1. N$_{3}$Nb$_{4}$ (space group I4/mmm), vacancy-assisted silver migration, replacing niobium, with a niobium-site vacancy as its partner: PBEsol on r2SCAN geometries (remark: the same calculation in r2SCAN missed its lab check) activation energy of diffusion at a fixed vacancy concentration 3.19 eV
2. divanadium nitride (space group P-31m), vacancy-assisted gold migration, occupying the V lattice site, associated with a missing V atom: PBEsol on r2SCAN geometries (remark: the same calculation in r2SCAN missed its lab check) activation energy of diffusion at a fixed vacancy concentration 2.24 eV
3. Mo3Si (space group Pm-3n), Li migration by the vacancy mechanism, on Mo's site, paired with a vacancy of Mo: RPBE on r2SCAN geometries (remark: the same calculation in r2SCAN missed its lab check) activation energy of diffusion at a fixed vacancy concentration 2.06 eV
4. AlOs (space group Pm-3m), vacancy-assisted palladium migration, replacing osmium, with an osmium-site vacancy as its partner: PBEsol on r2SCAN geometries (remark: the same calculation in r2SCAN missed its lab check; an upper bound) activation energy of diffusion at a fixed vacancy concentration 2.93 eV
5. niobium monocarbide (space group Fm-3m), vacancy-assisted cadmium migration, replacing niobium, with a niobium-site vacancy as its partner: optB86b-vdW on r2SCAN geometries (remark: the same calculation in r2SCAN missed its lab check; an upper bound) activation energy of diffusion at a fixed vacancy concentration 3.58 eV
6. Al3Sc (space group Pm-3m), Be migration by the vacancy mechanism, on Al's site, paired with a vacancy of Al: PBEsol on r2SCAN geometries (remark: the same calculation in r2SCAN missed its lab check) activation energy of diffusion at a fixed vacancy concentration 1.10 eV
7. RuTi (space group Pm-3m), Os migration by the vacancy mechanism, on Ru's site, paired with a vacancy of Ru: r2SCAN meta-GGA (remark: this method missed its lab check) activation energy of diffusion at a fixed vacancy concentration 5.19 eV
8. zirconium disilicide (space group Cmcm), vacancy-assisted iron migration, replacing Zr, paired with a vacancy on the Zr sublattice, axis lengths c < a < b: PBEsol on r2SCAN geometries (remark: the same calculation in r2SCAN missed its lab check; may not be converged with the cell's size) activation energy of diffusion at a fixed vacancy concentration 2.97 eV
9. cobalt disilicide (space group Fm-3m), vacancy-assisted iron migration, replacing cobalt, with a cobalt-site vacancy as its partner: PBEsol on r2SCAN geometries (remark: the same calculation in r2SCAN missed its lab check; an upper bound; a lower path may be missing) activation energy of diffusion at a fixed vacancy concentration 2.34 eV
10. rhodium aluminide (space group Pm-3m), vacancy-assisted iridium migration, from substitutional Ir on the Al sublattice plus an Al vacancy, the most stable pair having Ir on an Rh site: RPBE on r2SCAN geometries (remark: the same calculation in r2SCAN missed its lab check; an upper bound) activation energy of diffusion at a fixed vacancy concentration 1.86 eV
11. RuSi (space group Pm-3m), Ta migration by the vacancy mechanism, on Ru's site, paired with a vacancy of Ru: RPBE on r2SCAN geometries (remark: the same calculation in r2SCAN missed its lab check; an upper bound) activation energy of diffusion at a fixed vacancy concentration 3.07 eV
12. dimolybdenum carbide (space group Pbcn), vacancy-assisted titanium migration, substituting for Mo, with an Mo vacancy partner, cell setting a < c < b: optB86b-vdW on r2SCAN geometries (remark: the same calculation in r2SCAN missed its lab check) activation energy of diffusion at a fixed vacancy concentration 2.65 eV
13. tantalum diboride (space group P6/mmm), vacancy-assisted yttrium migration, replacing tantalum, with a tantalum-site vacancy as its partner: RPBE on r2SCAN geometries (remark: the same calculation in r2SCAN missed its lab check) activation energy of diffusion at a fixed vacancy concentration 6.01 eV
14. niobium disilicide (space group P6$_{2}$22), vacancy-assisted nickel migration, replacing silicon, with a silicon-site vacancy as its partner: optB86b-vdW on r2SCAN geometries (remark: the same calculation in r2SCAN missed its lab check) activation energy of diffusion at a fixed vacancy concentration 0.79 eV
15. MoSi2 (space group I4/mmm), Co migration by the vacancy mechanism, on Si's site, paired with a vacancy of Si: RPBE on r2SCAN geometries (remark: the same calculation in r2SCAN missed its lab check; may not be converged with the cell's size; an upper bound) activation energy of diffusion at a fixed vacancy concentration 0.54 eV
16. purple plague (space group Fm-3m), vacancy-assisted yttrium migration, replacing aluminum, with an aluminum-site vacancy as its partner: r2SCAN meta-GGA (remark: this method missed its lab check; may not be converged with the cell's size) activation energy of diffusion at a fixed vacancy concentration 0.50 eV